Computed values

zincblende BeS (F-43m, No. 216) by hybrid DFT (HSE06) → calculated widest gap near the Fermi level 4.070 eV, calculated gap between filled and empty levels 4.070 eV; vs expt.: band gap 5.5 eV